formula & system & functional & remark & lg θ$_{eq}$ for molecular adsorption at 250 °C, with no reactions considered \\
\hline
amorphous Ta$_{2}$O$_{5}$ with 4.7 OH/nm² & Mo(C6H6)2 adsorbed, lateral cell area 1.27 nm², under 10 Pa of gas & transition-state theory on rev-vdW-DF2//r2SCAN+rVV10 & not checked against measurements; a structure isn't fully relaxed; one patch of a glass that a learned potential made; the slab has a lower form & -4.5 \\